First-principles data

At the r2SCAN+rVV10 level, the reaction Si2H6(g) → Si2H5* + H* (dissociative adsorption) at two neighbouring atoms of a step's edge (bare Si and bare Si) on otherwise H-covered Si(001)-2×1 with unrebonded SB steps (4.73 nm² cell) shows a ZPE contribution to the adsorption energy of the precursor state before reaction of 0.03 eV and a ZPE(product) − ZPE(separated reactants) of 0.06 eV.
At the r2SCAN+rVV10 level, the reaction N-AlMe2* + H → N-AlMe(CH2)* + H2 (hydrogen abstraction by a radical; following N-H* + AlMe3 → N-AlMe2* + CH4; the grafted Al is bonded to one N and one NH2 of the surface) on AlN(10-10) with NH2 and H coadsorbed on all surface Al and N sites, respectively (one per site) (in-plane supercell area of 0.93 nm²) (remark: no other adsorption site was searched) shows a zero-point vibrational energy (ZPVE) correction to the adsorption energy prior to reaction of 0.01 eV.
At the r2SCAN+rVV10 level, the reaction N-Si(SiCl3)Cl2* + NH3 → N-Si(SiCl3)Cl(NH2)* + HCl (co-reactant's ligand exchange; following N-H* + Si2Cl6 → N-Si(SiCl3)Cl2* + HCl; the grafted Si is bonded to one NH of the surface; SiCl3 = trichlorosilyl) on β-phase Si3N4(0001) with surface group densities of 6.0 nm⁻² (NH2) and 6.0 nm⁻² (NH) (A = 1.50 nm² per surface cell) shows a ZPE contribution to the adsorption energy of the precursor state before reaction of 0.15 eV and a ZPE(separated products) − ZPE(separated reactants) of -0.06 eV.
At the r2SCAN+rVV10 level, the reaction O-SiH2(NHtBu)* + H → O-SiH2* + tBuNH2 (ligand's removal by a hydrogen atom; following O-H* + SiH2(NHtBu)2 → O-SiH2(NHtBu)* + tBuNH2; the grafted Si is bonded to one O of the surface) on OH-terminated α-cristobalite SiO2(101), 4.9 single SiOH/nm² (A = 1.63 nm² per surface cell) shows a ZPE contribution to the adsorption energy of the precursor state before reaction of 0.03 eV and a ZPE(separated products) − ZPE(separated reactants) of 0.17 eV.
At the r2SCAN+rVV10 level, the reaction SiCl2(g) → SiCl2* (addition to dangling bonds; the Si atom bridges the two sites) at an atom of a step's edge and the lower terrace's nearest (bare Si and bare C) on stepped (000-1) surface of 4H-SiC (bilayer step height), all other surface sites capped by H (A = 2.62 nm² per surface cell) (remark: one of the step's bonds has already formed) shows a ZPE contribution to the adsorption energy of the precursor state before reaction of 0.05 eV.
At the r2SCAN+rVV10 level, the etch step *Zr + *OH + HF(g) → *Zr-F + H2O(g) (HF turning OH into H2O; once the site has reacted with 1 HF) on m-ZrO2(-111), clean surface (surface area of 1.33 nm² per cell) (remark: other bonds change too) shows a zero-point energy contribution to the adsorption energy prior to reaction of 0.06 eV.
At the r2SCAN+rVV10 level, the reaction O-H* + In(acac)3 → O-In(acac)2* + Hacac (first ligand exchange) on amorphous InGaZnO4 with 6.9 OH groups per square nanometer (A = 1.16 nm² per surface cell) (remark: one patch of a glass that a learned potential made) shows a ZPE contribution to the adsorption energy of the precursor state before reaction of 0.00 eV and a ZPE(separated products) − ZPE(separated reactants) of 0.01 eV.
According to r2SCAN+rVV10, the reaction O-H* + Si2Cl6 → O-Si(SiCl3)Cl2* + HCl (first ligand exchange; SiCl3 = trichlorosilyl) on hydroxyl-terminated α-Al2O3(0001), 15.3 bridging OH per nm² (A = 1.37 nm² per surface cell) (remark: that state lies past the path's highest saddle) has a ZPE contribution to the adsorption energy of the precursor state before reaction of -0.01 eV.
At the r2SCAN+rVV10 level, the reaction O-H* + SiH2(NEt2)2 → O-SiH2(NEt2)* + HNEt2 (first ligand exchange) on OH/H-terminated Ge(100)-(2×1), one of each per dimer, with all OH groups on the same side of the dimer row (A = 1.28 nm² per surface cell) shows a ZPE contribution to the adsorption energy of the precursor state before reaction of 0.03 eV and a ZPE(separated products) − ZPE(separated reactants) of 0.03 eV.
According to r2SCAN+rVV10, the reaction OH* + MeSO3H → O3SMe* + H2O (surface group's replacement) on hydroxylated monoclinic HfO2(-111) with 2.3×10¹⁴ cm⁻² terminal and 2.3×10¹⁴ cm⁻² bridging OH groups (A = 1.31 nm² per surface cell) (remark: a more strongly bound state lies off this path) has a ZPE contribution to the adsorption energy of the precursor state before reaction of 0.03 eV.
According to r2SCAN+rVV10, the etch step (*Ge)SiF3 + HF(g) → *GeH + SiF4(g) (HF breaking the last Si-Ge back bond; once the site has reacted with 2 F2) on F-terminated Si0.5Ge0.5(100)-(2×1) surface with one F per dimer atom (initial Si site coordination: 3 F at 1.56/1.59/1.59 Å + 1 Ge at 2.36 Å, A_cell = 1.22 nm²) (remark: one random arrangement of the alloy) has a zero-point energy contribution to the adsorption energy prior to reaction of 0.08 eV.
At the r2SCAN+rVV10 level, the reaction Ru(dmbd)(CO)3 → C9H9O3Ru* + H* (dissociative adsorption; dmbd = 2,3-dimethylbutadiene) on Pt(111), with a quarter layer of O in fcc hollows (2×2) (A = 1.07 nm² per surface cell) shows a ZPE contribution to the adsorption energy of the precursor state before reaction of 0.00 eV.
At the r2SCAN+rVV10 level, the reaction OH* + EtSH → SEt* + H2O (surface group's replacement) on hydroxylated bixbyite Y2O3(111), with 3.1 bridging OH per nm² (1.94 nm² cell) shows a ZPE contribution to the adsorption energy of the precursor state before reaction of 0.01 eV.
According to r2SCAN+rVV10, the reaction Hf(NMe2)4 → Hf(NMe2)3* + NMe2* (dissociative adsorption) on bare (10-10) surface of wurtzite ZnO (A = 1.34 nm² per surface cell) has a ZPE contribution to the adsorption energy of the precursor state before reaction of -0.03 eV and a ZPE(product) − ZPE(separated reactants) of -0.03 eV.
At the r2SCAN+rVV10 level, the ligand transfer F* + Sn(acac)2 → acac* + SnF(acac), which hands acac to a top La atom (originally bonded to 9 F) on LaF3(0001) surface (surface area of 1.33 nm² per cell) shows a zero-point energy contribution to the adsorption energy prior to reaction of -0.01 eV.
At the r2SCAN+rVV10 level, the etch step CF4(g) → CF3 (on 1 Ir and 1 O) + F (on 1 Ir) (CF4 breaking its C-F bond) on bare IrO2(110) (1.20 nm² cell) shows a zero-point energy contribution to the adsorption energy prior to reaction of 0.03 eV and a ZPVE correction to ΔE_rxn (product relative to separated reactants) of 0.03 eV.